First-principles data

At the DFT (LDA) level, (Sr, Ta) co-doped rutile TiO2 with 1 Sr and 2 Ta on Ti sites in 8 formula units (most stable configuration found, fully relaxed cell, monoclinic Cm, parent rutile axes with a ≤ b, monodomain, constant strain, T = 0 K) (remark: the same calculation in r2SCAN+rVV10 missed its lab check; the cell is polar, so this may be a frozen ferroelectric's response; undoped rutile TiO2 comes out much too soft) shows a mean static permittivity of 43.4, a static permittivity along a of 42.5, a static permittivity along b of 42.5 and a static permittivity along c of 45.1.
At the r2SCAN+rVV10 with PBEsol's Born charges and ε∞ level, perovskite-phase BaSnO3 ((001) thin film, -2% in-plane biaxial strain, I4/mcm, pseudocubic setting with a ≤ b, single domain, clamped cell, 0 K) (remark: not checked against measurements) shows a mean static permittivity of 17.3, a static permittivity normal to the film of 20.6, a static permittivity along a of 15.7, a static permittivity along b of 15.7 and a static permittivity along c of 20.6.
At the DFT-PBEsol level, Hf0.5Zr0.5O2:Be (3.12 cat%) in the monoclinic P21/c phase with compensating V_O on 1.56% of sites (epitaxial constraint: polar phase (001), biaxial strain 0%, orientation of lowest energy for this phase, 1 SQS, Zr16Hf15BeO63) (remark: not checked against measurements) shows a mean static permittivity (at fixed strain) of 19.1, a static permittivity normal to the film (at fixed strain, with its long axis along the film's normal and its twofold axis in the film's plane) of 16.0, a mean optical permittivity of 5.07, a lowest principal static permittivity (at fixed strain) of 15.7, a middle principal static permittivity (at fixed strain) of 20.7 and a highest principal static permittivity (at fixed strain) of 20.9.
At the DFT-PBEsol level, Gd/F co-substituted tetragonal Hf0.5Zr0.5O2 of space group P42/nmc, with Gd on 6.25% of cation sites and F on 3.12% of anion sites (stress-free, Hf15Zr15Gd2O62F2 SQS supercell, one configuration) (remark: the same calculation in r2SCAN+rVV10 missed its lab check) shows a mean static permittivity (at fixed strain) of 50.5, a lowest principal static permittivity (at fixed strain) of 20.9, a middle principal static permittivity (at fixed strain) of 63.1 and a highest principal static permittivity (at fixed strain) of 67.4.
At the r2SCAN+rVV10 with PBEsol's Born charges and ε∞ level, rutile TiO2 with 2 Ga for Ti and 1 W for Ti in 8 formula units (lowest arrangement found, stress-free, space group C2, the ideal rutile cell's axes a ≤ b, single domain at 0 K and fixed strain) (remark: this method missed its lab check; functionals disagree over twofold along one direction; functionals disagree on whether it's polar; the cell is polar, so this may be a frozen ferroelectric's response; undoped rutile TiO2 comes out much too soft) shows a mean static permittivity of 129, a static permittivity along a of 162, a static permittivity along b of 162 and a static permittivity along c of 64.3.
At the DFT (LDA) level, Gd,Ta-codoped polar orthorhombic Hf0.5Zr0.5O2 (Pca2₁) with 6.25% Gd and 6.25% Ta on the cation sites (stress-free, Hf14Zr14Gd2Ta2O64 SQS supercell, one configuration) shows a mean static permittivity (at fixed strain) of 23.5, a static permittivity along the long axis a (at fixed strain) of 20.7, a static permittivity along b (at fixed strain) of 26.0 and a static permittivity along the polar axis c (at fixed strain) of 23.6.
According to DFT (r2SCAN), tetragonal (P42/nmc) HfO2 with Ce on 12.5% of the cation sites, with the dopants filling adjacent cation planes in turn, normal to the polar phase's c axis (stress-free, Hf28Ce4O64 cell) (remark: the same calculation in r2SCAN+rVV10 missed its lab check; the tetragonal cell is distorted, and is tetragonal only on average) has a mean static permittivity (at fixed strain) of 30.8, a lowest principal static permittivity (at fixed strain) of 26.5, a middle principal static permittivity (at fixed strain) of 32.2 and a highest principal static permittivity (at fixed strain) of 33.8.
According to DFT (LDA), tetragonal (P42/nmc) Hf0.5Zr0.5O2:Lu with Lu at a cation-site fraction of 12.5% and compensating V_O at an O-site fraction of 3.12% (stress-free, Hf14Zr14Lu4O62 SQS supercell, one configuration) (remark: the same calculation in r2SCAN+rVV10 missed its lab check) has a mean static permittivity (at fixed strain) of 30.6, a lowest principal static permittivity (at fixed strain) of 25.9, a middle principal static permittivity (at fixed strain) of 31.2 and a highest principal static permittivity (at fixed strain) of 34.7.
At the r2SCAN+rVV10 level, polar orthorhombic (Pca21) ZrO2 with Al on 9.38% of the cation sites and V on 9.38% of the cation sites (stress-free, one quasi-random Zr26Al3V3O64 cell) (remark: the polar phase is strongly distorted; linear only in small fields) shows a mean static permittivity (at fixed strain) of 39.6, a static permittivity along the long axis a (at fixed strain) of 35.6, a static permittivity along b (at fixed strain) of 34.8 and a static permittivity along the polar axis c (at fixed strain) of 48.5.
According to DFT (r2SCAN), polar orthorhombic (Pca21) Hf0.5Zr0.5O2 with Y on 6.25% of the cation sites and compensating vacancies on 1.56% of the O sites ((001) film at 0% biaxial strain, one quasi-random Hf15Zr15Y2O63 cell) (remark: not checked against measurements) has a mean static permittivity (at fixed strain) of 23.6, a static permittivity normal to the film (at fixed strain) of 25.3, a mean optical permittivity of 4.79, a static permittivity along the long axis a (at fixed strain) of 20.3, a static permittivity along b (at fixed strain) of 25.0 and a static permittivity along the polar axis c (at fixed strain) of 25.3.
At the DFT (LDA) level, polar orthorhombic (Pca21) HfO2 with Gd on 12.5% of the cation sites, Si on 6.25% of the cation sites and compensating vacancies on 3.12% of the O sites (stress-free, one quasi-random Hf26Gd4Si2O62 cell) (remark: the polar phase is strongly distorted; functionals disagree widely) shows a mean static permittivity (at fixed strain) of 24.9, a static permittivity along the long axis a (at fixed strain) of 19.4, a static permittivity along b (at fixed strain) of 25.3 and a static permittivity along the polar axis c (at fixed strain) of 29.9.
At the DFT (r2SCAN) level, tetragonal (P42/nmc) ZrO2 with Si on 6.25% of the cation sites, with the dopants filling adjacent cation planes in turn, normal to the polar phase's b axis (stress-free, Zr30Si2O64 cell) (remark: the same calculation in r2SCAN+rVV10 missed its lab check) shows a mean static permittivity (at fixed strain) of 40.1, a lowest principal static permittivity (at fixed strain) of 21.8, a middle principal static permittivity (at fixed strain) of 44.1 and a highest principal static permittivity (at fixed strain) of 54.3.